At the DFT-HSE06 level, a B–Si defect pair (B_Ge–Si_Ge) in Ge (remark: shallow levels aren't counted) shows an equilibrium charge state over the whole gap of -1 e.
At the DFT-HSE06 level, a N–Te defect pair (N_Si–Te_Si) in Si (remark: shallow levels aren't counted) shows an equilibrium charge state over the whole gap of 1 e.